Computed values

## CoMn3Si4 in R3, (10-11) facet
DFT (r2SCAN) results
surface energy: 1.8 J/m²

## B20 CoSi in P213, (2 1 0) facet, without spin polarization
DFT (r2SCAN) results
work function: 4.9 eV
expt.: CoSi (P213): work function 4.87 eV (polycrystal)

## Fe4Cu3BiO12 in R-3
DFT (r2SCAN) results
volume: 10 Å³ per atom

## YMnO5B in P212121
r2SCAN+U results
volume: 10 Å³ per atom

## FeYC in P42/mmc, (2 1 1) facet
DFT (r2SCAN) results
surface energy: 1.9 J/m²

## YRu2O5 in Pnma, no spin
r2SCAN+rVV10 results
formation energy: -2.0 eV per atom

## Zn3InBi3 in P-62m
r2SCAN+rVV10 results
net magnetic moment: 0.0 μB per atom

## InPt4Y in C2/m
DFT (r2SCAN) results
formation energy: -0.8 eV per atom

## BiPb7Pd8CoZr8 in R3m
DFT (r2SCAN) results
remark: the magnetic order is undecided
net magnetic moment: 0.1 μB per atom

## GdLa2O4 in P63/mmc
DFT (r2SCAN) results
largest atomic moment: 6.90 μB
magnetisation: 0.00 T
lead of parallel spins over the best other order: -35 meV per magnetic atom

## ScFeZnO4 in P4122
r2SCAN+U results
formation energy: -2.5 eV per atom

## Lu2NiO4 in Cccm
r2SCAN+U results
net magnetic moment: 0.0 μB per atom